Σ19 (116)[1-10] symmetric tilt grain boundary in bcc Ta by DFT (r2SCAN) → shortest Ta-Ta distance 2.54 Å
LuGa<sub>3</sub> (space group No. 221), orientation-averaged, single crystal, diffuse surface scattering (p = 0) by r2SCAN+SOC + a Boltzmann size-effect model (remark: not checked against measurements; its bulk resistivity comes from a calculation that missed its lab check) → square-wire resistivity at 295 K (5 nm wide) 31.1 μΩ cm, square-wire resistivity at 295 K (10 nm wide) 21.9 μΩ cm, square-wire resistivity at 295 K (20 nm wide) 17.2 μΩ cm, square-wire resistivity at 295 K (50 nm wide) 14.5 μΩ cm
alpha-quartz SiO<sub>2</sub>, S–Ge complex (S<sub>O</sub>–Ge<sub>Si</sub>), charge state 0 by DFT (r2SCAN) (remark: such values missed their lab check) → initial-state O 1s binding-energy shift from the perfect crystal (one atom 3.2 Å from the defect's centre) 0.15 eV, initial-state Si 2p binding-energy shift from the perfect crystal (one atom 3.4 Å from the defect's centre) -0.08 eV, initial-state O 1s binding-energy shift from the perfect crystal (mean over 2 atoms 3.5 Å from the defect's centre) 0.12 eV, initial-state O 1s binding-energy shift from the perfect crystal (one atom 3.6 Å from the defect's centre) -0.03 eV, initial-state O 1s binding-energy shift from the perfect crystal (one atom 3.7 Å from the defect's centre) 0.04 eV, initial-state Si 2p binding-energy shift from the perfect crystal (one atom 3.7 Å from the defect's centre) -0.02 eV
amorphous MoO<sub>3</sub> slab with a surface OH density of 4.1 per nm², modeling the native oxide on molybdenum, reaction O-H* + Mo(NMe2)4 → O-Mo(NMe2)3* + HNMe2 (Mo(NMe2)4 = tetrakis(dimethylamido)molybdenum), 1.46 nm² supercell by optB88-vdW//r2SCAN+rVV10 (remark: not checked against measurements; its electronic state is in doubt; one patch of a glass that a learned potential made) → reaction energy (from the separated reactants to the separated products) -2.91 eV